DFT results

## SrPt2GaGe (space group P4/nmm), neutral Pt vacancy (4-fold site), 30-atom cell, from the pure elements
GGA-PBEsol results
ΔEf: 1.23 eV

## SnZrHf (space group No. 62), (001) surface plane, 13.6 Å thick film
HISS+SOC results
D(E) averaged from about 0.2 eV below to about 0.2 eV above EF: 0.592 states/eV per atom